At the r2SCAN level, trigonal FeCaLiF6 (P312, #149) shows a formation energy of -3.3 eV/atom.
According to r²SCAN+U, orthorhombic Fe2NiLi2O5 (Cmcm, #63) has a formation energy of -1.8 eV/atom.
At the r2SCAN level, trigonal U2O2S (P-3m1, #164) shows a formation energy of -3.0 eV/atom.
At the PBE level, TlBr (F-43m) shows a formation energy of -0.8 eV/atom. Experimentally, TlBr (Pm-3m) has a formation enthalpy of -173 kJ/mol (298 K).